Computed values

PET-OMAD-S (machine-learned potential) gives Hg2Zn2S3Te (P3m1) (+2.25% shear strain between [1-100] and [0001]) a ΔE vs. the undeformed cell of 0.702 meV/atom and a shear component of the stress tensor of 0.403 GPa.
PBE gives zinc-blende ZnS (F-43m) (+2% biaxial strain in the (001) plane, other dimensions held) a ΔE vs. the undeformed cell of 7.471 meV/atom and a half-trace of the in-plane stress tensor (compression negative) of 2.834 GPa.
CHGNet 0.3.0 (machine-learned potential) gives La2Au2SnAs (P-6m2) (-1% biaxial strain in the (0001) plane) a ΔE vs. the undeformed cell of 1.505 meV/atom and a half-trace of the in-plane stress tensor (compression negative) of -0.938 GPa.
PET-MAD-S 1.6 (machine-learned potential) predicts that TaScLi₂S₄ (P2/m) (uniaxial strain ∥ [010]: +3%, transverse dimensions constant) has a ΔE vs. the undeformed cell of 6.790 meV/atom and an applied uniaxial stress (σ > 0 for tension) of 4.218 GPa.
PET-OMat-S (machine-learned potential) gives CoBaSO (Cmcm) ((100) plane strained biaxially by +1%) a ΔE vs. the undeformed cell of 1.655 meV/atom and a half-trace of the in-plane stress tensor (compression negative) of 1.245 GPa.
PBE predicts that Pb₂TlCsF₆ (R3) ((0001) plane strained biaxially by +1%) has a ΔE vs. the undeformed cell of 0.436 meV/atom and a half-trace of the in-plane stress tensor (compression negative) of 0.442 GPa.
PBEsol predicts that Si5Ge2Sn3 (Cm) (+3% biaxial strain in the (001) plane) has a ΔE vs. the undeformed cell of 15.53 meV/atom and a half-trace of the in-plane stress tensor (compression negative) of 3.347 GPa.
PBEsol predicts that ZnMgSe₂ (P3m1) (ε_biax = +1.6% in the (0001) plane, all other strains zero) has a ΔE vs. the undeformed cell of 4.426 meV/atom and a half-trace of the in-plane stress tensor (compression negative) of 1.877 GPa.
SevenNet-0 (machine-learned potential) predicts that NiAs-type MoN ((0001) plane strained biaxially by +3%) has a ΔE vs. the undeformed cell of 30.73 meV/atom and a half-trace of the in-plane stress tensor (compression negative) of 15.07 GPa.
MACE-MPA-0 (machine-learned potential) gives Sc3GaO6 (R3) (+3.6% uniaxial strain along [1-100]) a ΔE vs. the undeformed cell of 8.801 meV/atom and an applied uniaxial stress (σ > 0 for tension) of 6.678 GPa.
CHGNet 0.3.0 (machine-learned potential) predicts that AlFe (Pm3̄m) ((001) plane strained biaxially by -2%) has a ΔE vs. the undeformed cell of 4.332 meV/atom and a half-trace of the in-plane stress tensor (compression negative) of -2.879 GPa.
CHGNet 0.3.0 (machine-learned potential) predicts that CdMgS₂ (P3m1) (ε_[112̄0] = -3%, uniaxial) has a ΔE vs. the undeformed cell of 1.800 meV/atom and an applied uniaxial stress (σ > 0 for tension) of -0.873 GPa.